DFT results

HSE06+D3 predicts that GeCl2Br2 in C2/c, #15 (at a pressure of 4.5 GPa) has a theoretical minimum direct band gap of 4.527 eV.
r2SCAN+D3(BJ) predicts that N2S3O in Cc, #9 has a V/N of 18.0 Å^3/atom.
MACE-MPA-0 (machine-learned potential) predicts that Ti7In4 in R-3m, #166 (under uniaxial strain of -0.5% in the [0001] direction) has an energy relative to the unstrained structure of 0.239 meV/atom and a uniaxial stress (+ tensile, − compressive) of -0.793 GPa.
r2SCAN+rVV10 gives ScSbTe3 in Cmc21, #36 (remark: doubtful) a hole effective mass (harmonic mean over directions) of 0.285 m₀.